{"compound": "SiC", "space_group": "P63mc", "system": "interstitial Na at the double Shockley stacking fault (6,2) on (0001), 4H polytype, Zhdanov numbers counted towards the Si face, charge +1, relative to its lowest site in the bulk on the polar fault's lower-energy side", "method": "r2SCAN (VASP)", "remark": "not checked against measurements; uncertain by about 0.01 eV from the potential step across the fault", "relative energy of the site coordinated by 4 C, 0.3 Å from the fault centre towards the cation-terminated face [eV]": 1.529, "site energy E_site for a position adjacent to 4 Si and 6 C, offset 0.3 Å from the middle of the fault toward the anion-polar face [eV]": 1.908, "site energy E_site for a position adjacent to 4 C and offset 2.2 Å from the middle of the fault toward the anion-polar face [eV]": 1.463, "site energy at 2.2 Å from the fault center toward the cation face, next to 4 Si and 6 C [eV]": 1.976, "relative energy of the site coordinated by 4 C, 2.8 Å from the fault centre towards the cation-terminated face [eV]": 1.595, "site energy E_site for a position adjacent to 4 Si and 6 C, offset 2.8 Å from the middle of the fault toward the anion-polar face [eV]": 1.843}
{"compound": "Ge", "space_group": "Fd-3m", "system": "interstitial Na at the extrinsic stacking fault on (111), charge +1, relative to its lowest site in the bulk", "method": "HSE06 on r2SCAN geometries (VASP)", "remark": "not checked against measurements", "E_site at d = 0.4 Å from the fault center (next to 4 Ge) [eV]": -0.028, "E_site at d = 3.3 Å from the fault center (next to 6 Ge) [eV]": -0.539}
{"compound": "Si", "space_group": "P63/mmc", "system": "S on Si's site at the I3 (T2) stacking fault on (0001), charge 0, relative to its site in the bulk", "method": "r2SCAN (VASP)", "remark": "not checked against measurements", "relative energy of the site with local hexagonal stacking at a distance of 1.2 Å from the middle of the fault [eV]": 0.107, "site energy at 2.0 Å from the fault center (cubic stacking) [eV]": -0.015, "site energy at 4.3 Å from the fault center (cubic stacking) [eV]": 0.016, "relative energy of the site with local hexagonal stacking at a distance of 5.1 Å from the middle of the fault [eV]": 0.174, "relative energy of the site with local hexagonal stacking at a distance of 13.8 Å from the middle of the fault [eV]": 0.007}
{"compound": "GaAs", "space_group": "F-43m, cubic", "system": "O on As's site at the extrinsic stacking fault on (111), net charge +1, measured from its energy in the bulk on whichever side of the polar fault is lower in energy", "method": "HSE06 on r2SCAN geometries (VASP)", "remark": "not checked against measurements; uncertain by about 0.005 eV from the potential step across the fault", "E_seg (cubic stacking, 1.2 Å from the fault midplane toward the cation face) [eV]": 0.018, "site energy at 2.0 Å from the fault center toward the anion face (hexagonal stacking) [eV]": -0.056}